Simulation summary

| crystal | space group | system | functional | result | measured |
|---|---|---|---|---|---|
| YHf3S6 | C2/m, no. 12 | - | r²SCAN+rVV10 | E_form -1.9 eV per atom | - |
| Hf3Sn5S12 | P-1, no. 2 | - | r²SCAN+rVV10 | crystal density 5.67 g cm⁻³; formation energy with respect to competing phases 105 meV/atom; cohesive energy per atom 4.72 eV per atom | - |
| Pb3Sb4O9 | R3c, no. 161 | - | r²SCAN | net spin moment 0.0 μB per atom | - |
| Sr2AgSc2Ge2VO12 | Ibca | - | Boltzmann equation in r²SCAN | off-diagonal fraction κOD/κL at room temperature (BTE, r2SCAN) 25.08 %; max/min LTC anisotropy at room temperature (DFT-r2SCAN + BTE) 1.16; lowest directional κL at room temperature (r2SCAN, phonon BTE) 2.77 W m-1 K-1; mean relative phonon linewidth at room temperature (r2SCAN) 2.3 %; mean κ_lat at room temperature obtained by solving the phonon Boltzmann equation with r2SCAN force constants 2.99 W m-1 K-1 | - |
| CdBe4Te5 | I-4m2 | temperature: 300 | Boltzmann equation in r²SCAN+rVV10 | mean phonon Γ/ω (r2SCAN+vdW, 300 K) 0.7 %; off-diagonal fraction κOD/κL at room temperature (BTE, r2SCAN) 0.78 % | - |
| Hg2Be9Te9 | P3m1 | - | HSE06 | computed minimum direct band gap 2.30 eV | - |
| Ta3Ge | I-4, no. 82 | - | r²SCAN | shear modulus 77 GPa; Young modulus 207 GPa | - |
| LaMgIO6 | P-31c, no. 163 | temperature: 300 | r²SCAN | LTC in the direction of easiest heat flow at room temperature from the phonon Boltzmann equation at the r2SCAN level 5.01 W m-1 K-1; isotope-pure κph at room temperature, averaged over directions (BTE, r2SCAN) 4.95 W m-1 K-1; four-phonon contribution to the total scattering rate of heat-carrying phonons at room temperature (BTE, r2SCAN) 3.9 %; phonon mean free path at 50% cumulative lattice thermal conductivity at room temperature (BTE, r2SCAN) 22.8 nm; lattice thermal conductivity along the a axis at room temperature from the Boltzmann transport equation with r2SCAN 5.01 W m-1 K-1; κph(300 K) parallel to b from the Peierls–Boltzmann equation at the r²SCAN level 5.01 W m-1 K-1 | - |
| Ti3Ni2Al | Fd-3m, no. 227 | - | GGA-PBEsol | bulk modulus B 153 GPa | - |
| NiPd3O6 | Pbam, no. 55 | - | r²SCAN+U | highest magnetic moment on any atom 1.71 μ_B; net magnetization 0.00 T; lowest energy among non-FM spin configurations, referenced to FM -8 meV per magnetic atom | - |
| AgSbTe | C2/m, no. 12 | - | r²SCAN+rVV10 | E_form 0.0 eV per atom | - |
| BaSrScGaO5 | Cm | temperature: 300 | Boltzmann equation in PET-MAD, on a structure that the potential relaxed and DFT didn't | MLIP-BTE ⟨κ_lat⟩ at room temperature 1.66 W m-1 K-1; lattice contribution to the thermal conductivity at room temperature, maximum over all directions (Boltzmann transport, machine-learnt potential) 1.83 W m-1 K-1; lowest directional lattice thermal conductivity at room temperature from the Boltzmann transport equation with a machine-learning interatomic potential 1.36 W m-1 K-1; ratio of maximum to minimum directional lattice thermal conductivity at room temperature from the Boltzmann transport equation with a machine learning interatomic potential 1.35; isotropic average of κl at room temperature in the absence of isotopic disorder (MLFF-based Boltzmann transport calculation) 1.66 W m-1 K-1; MLIP-BTE average phonon linewidth normalized by frequency at room temperature 4.59 % | - |
| Na2TaNbO4 | Pm | - | HSE06 | computed minimum direct band gap 0.88 eV | - |
| carborundum (SiC) | P-3m1, no. 164 | - | r²SCAN with the gap of HSE06, with independent particles | imaginary part of the film's refractive index at 532 nm 0.00; n (film, λ = 532 nm) 2.64 | - |
| Hf8Tl3PbC4 | Pmm2, no. 25 | - | r²SCAN | electron-phonon resistivity at room temperature along the direction of highest conductivity 10.40 micro-ohm cm; ρ_max/ρ_min over crystal directions 4.50; ρph(77 K) from Ziman's formula with r2SCAN 2.49 micro-ohm cm; phonon-limited (1/ρ)(dρ/dT) at room temperature from r2SCAN 0.383 % per K; Drude momentum relaxation time at room temperature calculated with r²SCAN 25.1 fs; r2SCAN plasma frequency 3.59 eV | - |
| VWMo (21-31) | P3m1, no. 156 | - | r²SCAN | surface energy 3.7 J/m² | - |
| BaNiF6 | R-3m | wavelength: 193 | HSE06 with independent particles | HSE06 absorption coefficient at 193 nm 19.41 per μm; HSE06 high-frequency dielectric constant in the independent-particle approximation 2.94; constringence from HSE06 hybrid-functional bands 20.2 | - |
| ZnBPO | R3m | - | r²SCAN | crystal density 4.27 g cm⁻³; formation energy with respect to competing phases 213 meV/atom; cohesive energy per atom 4.51 eV per atom | - |
| YWN3 | C2/c, no. 15 | - | HSE06, of the electrons alone, at long wavelengths | birefringence Δn 0.156; refractive index n 2.450 | - |
| wurtsalt ZnZrN2 | - | - | r²SCANh | computed minimum direct band gap 3.85 eV; computed electronic band gap Eg with SOC included 3.17 eV; crystal density 6.27 g cm⁻³; formation energy with respect to competing phases -60 meV/atom | - |
| Y2Ni2O7 | Fd-3m | - | r²SCAN | net spin moment 0.0 μB per atom | - |
| vanadia (V2O5) | C2/m, no. 12 | temperature: 300 | Boltzmann equation in PET-MAD, on a structure that the potential relaxed and DFT didn't | MLIP-BTE ⟨κ_lat⟩ at room temperature 4.54 W m-1 K-1; lattice contribution to the thermal conductivity at room temperature, maximum over all directions (Boltzmann transport, machine-learnt potential) 7.03 W m-1 K-1; lowest directional lattice thermal conductivity at room temperature from the Boltzmann transport equation with a machine-learning interatomic potential 1.95 W m-1 K-1; ratio of maximum to minimum directional lattice thermal conductivity at room temperature from the Boltzmann transport equation with a machine learning interatomic potential 3.60; isotropic average of κl at room temperature in the absence of isotopic disorder (MLFF-based Boltzmann transport calculation) 4.55 W m-1 K-1; MLIP-BTE average phonon linewidth normalized by frequency at room temperature 3.69 % | V2O5 (Pmmn): thermal conductivity 4.4 W/(m K) (298 K) |
| wurtzite ZnS | P63mc | - | r²SCAN+rVV10 | E_form -1.0 eV per atom | ZnS (sphalerite, F-43m): formation enthalpy -206 kJ/mol (298 K) |
| Zn5OS4 | I-4, no. 82 | carriers: holes | a thermal average over PBEsol's bands (fitted to HSE06's, with spin-orbit coupling) | m*h,cond (HSE06 bands) 1.113 m_e | - |